First-principles data

According to r2SCAN meta-GGA, Pd2Ag4Au3 [C2/m] has a permittivity at 633 nm (ε1) of -7.8 and a permittivity at 633 nm (ε2) of 12. According to r2SCAN meta-GGA, cubic MgCuAg$_{2}$ intermetallic [Fm$\bar{3}$m] has a permittivity at 633 nm (ε1) of -17 and a permittivity at 633 nm (ε2) of 1.5. At the r2SCAN meta-GGA level, cubic K$_{4}$IrH$_{6}$ (potassium iridium hydride) [Im$\bar{3}$m] shows a permittivity at 633 nm (ε1) of 1.0 and a permittivity at 633 nm (ε2) of 0.59. At the r2SCAN meta-GGA level, tetragonal Sr$_{2}$Pt$_{3}$Ga$_{4}$Sn intermetallic [P$\bar{4}$m2] shows a permittivity at 633 nm (ε1) of -7.9 and a permittivity at 633 nm (ε2) of 21. At the r2SCAN meta-GGA level, rhombohedral Y$_{3}$Rh$_{2}$Ir$_{7}$ intermetallic [R$\bar{3}$m] shows a permittivity at 633 nm (ε1) of -7.9 and a permittivity at 633 nm (ε2) of 30. According to r2SCAN meta-GGA, tetragonal NbAu$_{3}$Zn$_{2}$ intermetallic [P4/mmm] has a permittivity at 633 nm (ε1) of -4.7 and a permittivity at 633 nm (ε2) of 14. At the r2SCAN meta-GGA level, monoclinic TiPt$_{8}$Cu$_{2}$ intermetallic [C2/m] shows a permittivity at 633 nm (ε1) of -12 and a permittivity at 633 nm (ε2) of 37. According to r2SCAN meta-GGA, tetragonal NiAl$_{2}$ intermetallic [I4/mcm] has a permittivity at 633 nm (ε1) of -10 and a permittivity at 633 nm (ε2) of 13. At the r2SCAN meta-GGA level, tetragonal La$_{2}$PtAu$_{3}$Ga$_{4}$ intermetallic [P$\bar{4}$m2] shows a permittivity at 633 nm (ε1) of -5.4 and a permittivity at 633 nm (ε2) of 17. At the r2SCAN meta-GGA level, Rh5Pd [Cmmm] shows a permittivity at 633 nm (ε1) of -37 and a permittivity at 633 nm (ε2) of 30. According to r2SCAN meta-GGA, orthorhombic Ta$_{4}$NbB$_{6}$ (tantalum niobium boride) [Cmmm] has a permittivity at 633 nm (ε1) of -1.5 and a permittivity at 633 nm (ε2) of 21. According to r2SCAN meta-GGA, orthorhombic La$_{3}$Ru$_{3}$Zn$_{8}$ intermetallic [Immm] has a permittivity at 633 nm (ε1) of -7.8 and a permittivity at 633 nm (ε2) of 20.